{"formula": "SnZrHf₂Se₈", "sg": "P3m1", "case": "substitutional S on the Se site (SSe) (site 2 of 8), 1 in every 24 substituted", "xc": "r²SCAN+D3(BJ)", "calculated width of the largest electronic gap close to EF [eV]": 0.686, "calculated E_gap (HOMO-LUMO) [eV]": 0.686}